Simulation summary

When Ge2SbAs3 in Pbam, No. 55 is calculated with r2SCAN+rVV10, the ΔH_f is 0.0 eV per atom.
When ScTiN2 in R-3m, No. 166 is calculated with DFT (PBEsol), the V/N is 10 Å³ per atom.
We ran Ziman's formula (on r2SCAN's electron-phonon coupling, with PBEsol's spin-orbit correction) on Hf2BTe in P6_3/mmc, No. 194 (spin-orbit: if heavy) and found that its d ln ρ_e-ph/dT at T = 300 K (r2SCAN, SOC-corrected where applicable) is 0.397 % per K.
We ran DFT (r2SCAN) on a (110) slab of La2SnO5 in Pnma, No. 62 and found that its surface energy γ is 0.9 J m⁻².
When a (0001) slab of NiB4O7 in P6_522, No. 179 is calculated with r2SCAN+U, the surface energy γ is 0.5 J m⁻².
We ran DFT (r2SCAN) on HfO2 in Pbcn, No. 60 and found that its compression modulus is 191 GPa. When HfO2 (PbCl2 type, Pnma) is measured, the bulk modulus is 340 GPa.
When Re3CO in P-3m1 is calculated with DFT (r2SCAN), the crystal density is 16.37 g/cm³, the energy relative to the most stable decomposition products is 11 meV atom⁻¹, the cohesive energy is 7.15 eV per atom and the density of states at the Fermi level is 0.11 per eV per atom.
We ran DFT (PBEsol) on TaW2B in Cmcm, No. 63 and found that its crystal density is 17.32 g/cm³, its energy relative to the most stable decomposition products is 15 meV atom⁻¹ and its density of states at the Fermi level is 0.28 per eV per atom.